Computed values

compound  symmetry  system  functional  remark  principal ³³S hyperfine value (smallest in size) [MHz]  principal ³³S hyperfine value (middle in size) [MHz]  principal ³³S hyperfine value (largest in size) [MHz]
C  Fd-3m  S on C's site next to a vacancy of C, charge -1, spin 1/2, about D3d symmetry, nucleus: S with 6 C at 1.97 Å, part of the defect and with the most spin  HSE06  the isotropic part lacks core polarization  1126  1134  1134